Computed values

1. O vacancy in the near-interface region of SiO2 on polar-face 4H-SiC, 5.3 Å inside the a-SiO2 layer, measured from interface 2 with the C-face (000-1) of 4H-SiC, site bonded to 2 Si atoms: r²SCAN (remark: one site in one model; the same calculation in HSE06 missed its lab check) U_eff = E(q+1) + E(q−1) − 2E(q) at q = +1 -1.16 eV
2. hydrogenated amorphous silicon carbonitride (a-SiCN:H, 21 at.% H, Si46N32C26H28 cell), reaction Si-C + H2O → Si-OH + H-C of one molecule with one Si-C bond, at one 1.92 Å bond picked as typical, with the attacked Si bonded to 1 H, 1 N and 2 C, and the leaving C to 4 Si at angles of 97°, 111° and 119° to the bond: transition-state theory on r2SCAN+rVV10 (remark: not checked against measurements; the glass is a bond-switching model; this glass's gap and easiest reactions may be those of defects; no tunnelling or back reaction) log10 of the first-order rate constant in s⁻¹ at 400 °C for a molecule adjacent to the bond 1.4, log10 of the number of reactions per bond per second at 400 °C when equilibrated with the gas at 1 bar -3.0, log10 of the first-order rate constant in s⁻¹ at 900 °C for a molecule adjacent to the bond 6.4, log10 of the number of reactions per bond per second at 900 °C when equilibrated with the gas at 1 bar 0.5
3. the aqueous cleavage of the Si-O bond of Si(CH3)3-OSiH3 (a cluster model of a low-k organosilicate) by NH2OH (by its O), 3 further explicit waters, etchant at 1 mol/L, associative path: ωB97M-V/SMD//B3LYP-D4 (remark: this method missed its lab check) contribution of the gas-phase electronic energy to Δ‡G at T = 25 °C 208.5 kJ/mol, continuum solvation contribution to the Gibbs energy of activation at 25 °C -150.8 kJ/mol, zero-point energy contribution to the Gibbs free energy of activation at 25 °C 3.7 kJ/mol, finite-temperature enthalpy correction to the Gibbs free energy barrier (without ZPVE) at 25 °C 3.4 kJ/mol, contribution of the entropy of activation to ΔG‡ at 25 °C (−TΔS‡) 45.0 kJ/mol
4. F_O in a-InGaZnO4, first shell of the O site before the defect is introduced: Ga at 1.89 Å, Zn at 2.02 Å, In at 2.18 Å: r²SCAN (remark: a learned potential made the glass; not checked against measurements; one site in one model) reaction energy for filling the oxygen vacancy with ½F2 (charge state 0 → +1, Fermi level at the CBM, negative if favorable) -5.52 eV, reaction energy for filling the oxygen vacancy with ½F2 (charge state +2 → +1, Fermi level at the CBM, negative if favorable) -4.91 eV
5. gas-phase reaction Al(C2H5)2(MeCp) → Al(MeCp) + CH3CH2CH2CH3: r2SCAN+rVV10//PBE0-D3(BJ) (remark: not checked against measurements) ΔH_r(T = 298 K) 32.8 kJ/mol
6. F-terminated Si(100)-(2×1), one F per dimer atom, etch step F2(g) → F (on a further Si and a further Si) + F (on a further Si), with the surface's Si-Si parted (the first reaction of F2 near the Si-Si back bond of (*Si)SiF3; once the site has reacted with 2 F2; Ge in place of one of the site's Si neighbours), in-plane supercell area: 1.18 nm2: RPBE//r2SCAN+rVV10 (remark: not checked against measurements; a ligand bridges two atoms, which the equation doesn't show) energy change from the separated reactants to the product -4.73 eV
7. Mo(110) (clean surface), reaction TaCl5 → TaCl2* + Cl* + Cl* + Cl* (in which further bonds part too), 1.12 nm² periodic slab model: rev-vdW-DF2//r2SCAN+rVV10 (remark: not checked against measurements; other bonds change too) energy of the adsorbed products relative to the separated reactants, with surface annealing -5.03 eV
8. GaN (wurtzite), Sr content 16.7% and Ge content 16.7% of cation sites, cell and ions relaxed to zero stress, one Ga32Sr8Ge8N48 SQS cell, single ferroelectric domain: DFT-LDA (remark: not checked against measurements; linear only in small strains) stress-form piezoelectric constant (e31) -0.45 C m⁻², stress-form piezoelectric constant (e15) -0.33 C m⁻², e31,f -0.58 C m⁻²
9. SiH3SiH adsorbed on Si-terminated PtSi(011) (axes b < a < c): optB88-vdW//rev-vdW-DF2 (remark: the same calculation in rev-vdW-DF2 missed its lab check) formation energy ΔE_f with respect to gaseous SiH4 and H2 -0.64 eV
10. monoclinic ZrO2, In dopant on a Zr site (In_Zr), net charge -1 e: r²SCAN distance of the indium atom from its nominal lattice position 0.05 Å
11. gaseous P2⁺, doublet, cation of: diphosphorus: ωB97X-D3(BJ) zero-point energy E_ZP 0.048 eV, vibrational frequency (harmonic) 775 cm^-1
12. hafnium adatom on a single layer of InSe in vacuum, with no substrate: rev-vdW-DF2 (remark: such values missed their lab check) (+2/+1) double donor level above the valence band 0.16 eV, (+2/+1) double donor level below the conduction band 1.31 eV, ε(+2/+1) vs. vacuum -6.00 eV
13. amorphous SiO2 surface with 4.1 OH groups per nm², band of the Si-H stretch of SiH2 bonded to two O (2 modes per cell) at the reacting site after the step O-H* + O-SiH3* → (O)2SiH2* + H2 (earlier: SiH3(NiPr2) binds at O-H and loses NiPr2 as HNiPr2), slab model with a cell area of 1.5 nm²: GGA-PBEsol (remark: not checked against measurements; one small patch, and a learned potential made the glass; the product may have lower forms) absolute IR intensity A per cell (E-field perpendicular to the surface) 56 km/mol
14. bulk YF3 (Pnma), etch reaction YF3(s) + 2 C2H6(g) → YF(C2H5)2(g) + 2 HF(g): HSE06-D3(BJ)//r2SCAN+rVV10 (remark: only r2SCAN+rVV10 has a lab check's verdict) overall ΔE per removed atom 9.75 eV
15. Al9Rh2 (P21/c, #14), r2SCAN-optimized geometry with lattice parameters a < b < c: LAK + Boltzmann transport with a constant mean free path (remark: not checked against measurements) transverse Lorentz-force magnetoresistance Δρ/ρ (mean over three axes, B × MFP = 100 T nm) 3.8 %, transverse Lorentz-force magnetoresistance Δρ/ρ (mean over three axes, B × MFP = 1000 T nm) 72 %, three-axis-averaged longitudinal orbital magnetoresistance at Bλ = 100 T·nm 2.4 %, three-axis-averaged longitudinal orbital magnetoresistance at Bλ = 1000 T·nm 37 %
16. reaction Ru(Cp)* → Ru(cyclo[CCHCHCHCH])* + H* on Ru(10-11): optB88-vdW//rev-vdW-DF2 (remark: the same calculation in rev-vdW-DF2 missed its lab check) barrier height from the adsorbed reactant to the transition state 1.02 eV
17. amorphous indium zinc oxide with an atomic In:Zn ratio of 1:2, Zn atom (neighbours O at 1.86 and 1.89 Å; nearest metal Zn at 2.65 Å; 2.22 Å from the defect) with the most spin in its sphere at an O vacancy holding one H (charge 0; as H on metal; the missing O was bonded to 1 In and 3 Zn; nearest metals Zn at 2.0 Å, Zn at 2.2 Å, Zn at 2.3 Å, In at 2.4 Å and Zn at 2.7 Å): LAK on r2SCAN geometries (remark: not checked against measurements; a learned potential made the glass; it may ionize in a larger cell; the isotropic part lacks core polarization; this form is never the stable one in HSE06) isotropic ⁶⁷Zn hyperfine coupling constant 285 MHz, zinc-67 principal hyperfine parameter A of smallest magnitude 271 MHz, principal value of A(⁶⁷Zn) with the second-largest magnitude 278 MHz, principal ⁶⁷Zn HFCC (largest in magnitude) 305 MHz
18. amorphous multicomponent oxide with In, Ga and Zn cations in a mole ratio of 1:1:2, Ga atom (bonded to 4 O; 2.78 Å from the defect) at interstitial H (charge -1; as a hydroxyl; nearest metals Zn at 2.4 Å, Zn at 2.4 Å, Zn at 2.5 Å, Ga at 2.8 Å and In at 3.0 Å): HSE06 on r2SCAN geometries (remark: such values missed their lab check; a learned potential made the glass; it may ionize in a larger cell; metals trap two of the electrons, and in HSE06 such forms are almost never as stable as charge +1) ⁷¹Ga quadrupole coupling C_Q (eQV_zz/h) 6.8 MHz
19. the reaction SiH2CH2CHCH2* → SiHCH2CHCH2* + H* on Si-terminated MnP-type RhSi(011) (axes b < a < c): rev-vdW-DF2 (remark: this method missed its lab check; no saddle was found on the path) barrier along the proposed path, relative to the adsorbed reactant 0.42 eV
20. isolated neutral Hf–W atom pair, most stable electronic state found, E = 0 for the dissociated atoms: scalar-relativistic PBE0 (remark: not checked against measurements; lacks spin-orbit coupling, which matters here) interaction energy ΔE_int at 1.8 Å 1.300 eV, interaction energy ΔE_int at 2 Å -1.874 eV, interaction energy ΔE_int at 2.2 Å -2.654 eV
21. pseudomorphic copper on rhodium (111): RPBE (remark: the same calculation in r2SCAN+rVV10 missed its lab check on wetting) per-atom energy of deposited monolayer 1 relative to the unstrained bulk metal (negative if the film wets the substrate) -0.15 eV, ΔE per atom for adding monolayer 2 from unstrained bulk metal -0.02 eV, ΔE per atom for adding monolayer 3 from unstrained bulk metal 0.03 eV, surface energy change Δγ at 1 ML, with the film metal referenced to its bulk -0.39 J/m^2, average energy per atom to desorb the whole first monolayer as free atoms 3.19 eV, energy per atom to bury the first monolayer beneath the top substrate layer 0.27 eV
22. Cu (Fm-3m), Cl-F pair (Cl on Cu's site and F on Cu's site), 108-site supercell: r²SCAN (remark: not checked against measurements; the two sharing one site, which wasn't tried, may be lower; only an order of magnitude, with no vibrational entropy) base-10 logarithm of the mass-action constant for pair formation at 100 °C (dilute solution, concentrations per host atom) 10.8, base-10 logarithm of the mass-action constant for pair formation at 400 °C (dilute solution, concentrations per host atom) 5.9
23. reaction Si(CH3)3(N(C(CH3)(NCH3))(CH3))* → Me-amd* + Si(CH3)3* on Ir(111), Me-amd: N,N'-dimethylacetamidinate: harmonic transition-state theory on rev-vdW-DF2 (remark: this method missed its lab check on barriers) 200 °C forward rate constant, log10(k/s⁻¹) 4.6, 300 °C forward rate constant, log10(k/s⁻¹) 6.1, 400 °C forward rate constant, log10(k/s⁻¹) 7.2, 300 °C reverse rate constant per site at unit coverages, log10(k/s⁻¹) -5.3, log10 γ at 300 °C, γ = reaction probability per gas-surface collision -0.1
24. ZnSe, O interstitial (O_i): r2SCAN with HSE06 band edges (remark: a lower state may be missing; the host's gap may be too narrow) (0/-2) transition level above the valence band 1.56 eV, (0/-2) transition level below the conduction band 0.86 eV